## post-reaction complex of the silylation Al(C2H5)3 + Si2H6 → Al(C2H5)2(SiH3) + SiH3CH2CH3 in the gas phase, spin singlet
PW6B95-D3(BJ)//ωB97X-D3(BJ) results
remark: not checked against measurements
enthalpy at 298 K relative to the separated reactants: -44.1 kJ/mol

## intermediate of the gas-phase ligand exchange Pt(MeCp)(CH3)3 + Al(CH3)3 → Pt(CH3)4 + Al(MeCp)(CH3)2, singlet, both breaking and forming bonds present
PW6B95-D3(BJ)//ωB97X-D3(BJ) results
remark: not checked against measurements
enthalpy at 298 K relative to the separated reactants: -21.8 kJ/mol

## the reactant complex of the gas-phase abstraction Pt(MeCp)(CH3)3 + Cl → Pt(cyclo[C(CH2)CHCHCHCH])(CH3)3 + HCl, doublet
PBE0-D3(BJ)//ωB97X-D3(BJ) results
remark: not checked against measurements
enthalpy at 298 K relative to the separated reactants: -125.7 kJ/mol

## exit-channel complex of the gas-phase AlF3 + AlI3 → AlF2I + AlFI2 ligand exchange, spin singlet
PW6B95-D3(BJ)//ωB97X-D3(BJ) results
remark: not checked against measurements
enthalpy at 298 K relative to the separated reactants: -178.5 kJ/mol

## complex between the products WCl4 and SiCl(NH2)3 of the gas-phase reaction of WCl5 with Si(NH2)3, triplet; second reactant: a molecular model of a K centre, which is a threefold Si with an unpaired electron; surface modeled: silicon nitride
PW6B95-D3(BJ)//ωB97X-D3(BJ) results
remark: not checked against measurements; strong spin-orbit coupling is left out
enthalpy at 298 K relative to the separated reactants: -337.6 kJ/mol

## reactant complex of the gas-phase protolysis MoO2Cl2 + CH3CH(CH3)OH → MoO2(CH3CH(CH3)O)Cl + HCl, spin singlet
r2SCAN-D4//ωB97X-D3(BJ) results
remark: not checked against measurements
enthalpy at 298 K relative to the separated reactants: -48.3 kJ/mol

## exit-channel complex of the gas-phase MoOF4 + H → MoOF3 + HF abstraction, multiplicity: doublet
PW6B95-D3(BJ)//ωB97X-D3(BJ) results
remark: not checked against measurements
enthalpy at 298 K relative to the separated reactants: -189.1 kJ/mol

## reactant complex of the gas-phase reaction Mo(MeCp)(CO)(NO) + SiH3OH → MoH(OSiH3)(MeCp)(CO)(NO), singlet; second reactant: a molecular model of a lone silanol, in its smallest model; surface modeled: silica
ωB97M-V//ωB97X-D3(BJ) results
remark: not checked against measurements
enthalpy at 298 K relative to the separated reactants: -159.4 kJ/mol

## exit-channel complex of the gas-phase PtF6 + H → PtF5 + HF abstraction, multiplicity: doublet
r2SCAN-D4//ωB97X-D3(BJ) results
remark: not checked against measurements; strong spin-orbit coupling is left out
enthalpy at 298 K relative to the separated reactants: -390.7 kJ/mol

## entrance-channel complex of the protolysis TiF4(g) + (CH3)3CNH2(g) → Ti((CH3)3CNH)F3(g) + HF(g), spin singlet
r2SCAN-D4//ωB97X-D3(BJ) results
remark: not checked against measurements
enthalpy at 298 K relative to the separated reactants: -83.4 kJ/mol

## exit-channel complex of the gas-phase CoCl2 + AlH3 → CoHCl + AlH2Cl ligand exchange, spin quartet
ωB97M-V//ωB97X-D3(BJ) results
remark: not checked against measurements
enthalpy at 298 K relative to the separated reactants: -154.4 kJ/mol

## gas-phase adduct of ScCl3 with H2O2 preceding protonolysis to Sc(OOH)Cl2 and HCl, spin singlet
r2SCAN-D4//ωB97X-D3(BJ) results
remark: not checked against measurements
enthalpy at 298 K relative to the separated reactants: -114.7 kJ/mol

## reactant complex for gas-phase oxidative addition of H2O to RhCl(PF3) to give RhH(OH)Cl(PF3), triplet electronic state
r2SCAN-D4//ωB97X-D3(BJ) results
remark: not checked against measurements
enthalpy at 298 K relative to the separated reactants: -64.9 kJ/mol

## intermediate of the gas-phase reaction SiCl(CH3)3 + Si(NH2)4 → Si(CH3)3(NHSi(NH2)3) + HCl, singlet, whose only reacting bonds are the old H-N and the new Si-N; second reactant: a molecular model of an amino group; surface modeled: silicon nitride
PW6B95-D3(BJ)//ωB97X-D3(BJ) results
remark: not checked against measurements
enthalpy at 298 K relative to the separated reactants: 10.5 kJ/mol

## an intermediate of the gas-phase silylation Rh(acac)(cod) + SiH4 → Rh(SiH3)(cod) + Hacac, singlet, whose only reacting bonds are the old Rh-O and the new Rh-Si; Hacac: acetylacetone (enol), acac: acetylacetonate, cod: 1,5-cyclooctadiene
ωB97M-V//ωB97X-D3(BJ) results
remark: not checked against measurements
enthalpy at 298 K relative to the separated reactants: 14.1 kJ/mol

## reactant complex for gas-phase oxidative addition of H2O to Ru(CO)4 to give RuH(OH)(CO)4, spin singlet
PW6B95-D3(BJ)//ωB97X-D3(BJ) results
remark: not checked against measurements
enthalpy at 298 K relative to the separated reactants: -17.9 kJ/mol

## prereaction complex for the ligand exchange PtF6(g) + AlH3(g) → PtHF5(g) + AlH2F(g), triplet electronic state
PBE0-D3(BJ)//ωB97X-D3(BJ) results
remark: not checked against measurements; strong spin-orbit coupling is left out
enthalpy at 298 K relative to the separated reactants: -325.1 kJ/mol

## exit-channel complex of the gas-phase PtCl2(CO)2 + Al(CH3)3 → Pt(CH3)Cl(CO)2 + Al(CH3)2Cl ligand exchange, spin singlet
PBE0-D3(BJ)//ωB97X-D3(BJ) results
remark: not checked against measurements
enthalpy at 298 K relative to the separated reactants: -179.6 kJ/mol

## exit-channel complex of the gas-phase MoOCl4 + Al(CH3)3 → MoO(CH3)Cl3 + Al(CH3)2Cl ligand exchange, spin singlet
PBE0-D3(BJ)//ωB97X-D3(BJ) results
remark: not checked against measurements
enthalpy at 298 K relative to the separated reactants: -156.7 kJ/mol

## prereaction complex for the ligand exchange RhCl(CO)2(g) + BH3(g) → RhH(CO)2(g) + BH2Cl(g), spin singlet
r2SCAN-D4//ωB97X-D3(BJ) results
remark: not checked against measurements
enthalpy at 298 K relative to the separated reactants: -94.0 kJ/mol

## the product complex of the gas-phase ligand exchange RuF5 + SiH2Cl2 → RuHF4 + SiHCl2F, quartet
PBE0-D3(BJ)//ωB97X-D3(BJ) results
remark: not checked against measurements
enthalpy at 298 K relative to the separated reactants: -239.2 kJ/mol

## product complex of the gas-phase ligand exchange Ti(CH3)2Cp2 + AlH3 → TiH(CH3)Cp2 + AlH2(CH3), spin singlet
PW6B95-D3(BJ)//ωB97X-D3(BJ) results
remark: not checked against measurements
enthalpy at 298 K relative to the separated reactants: -125.8 kJ/mol

## intermediate of the gas-phase ligand exchange Cu(acac)2 + AlH(CH3)2 → CuH(acac) + Al(acac)(CH3)2, doublet, with both the old and the new bonds; acac: acetylacetonate
ωB97M-V//ωB97X-D3(BJ) results
remark: not checked against measurements
enthalpy at 298 K relative to the separated reactants: -126.0 kJ/mol

## intermediate of the gas-phase ligand exchange Ir(acac)(CO)2 + Si2H6 → IrH(CO)2 + CH3C(O)CHC(CH3)OSiH2SiH3, singlet, whose only reacting bonds are the old Ir-O and the new Ir-H; acac: acetylacetonate
PW6B95-D3(BJ)//ωB97X-D3(BJ) results
remark: not checked against measurements
enthalpy at 298 K relative to the separated reactants: -30.5 kJ/mol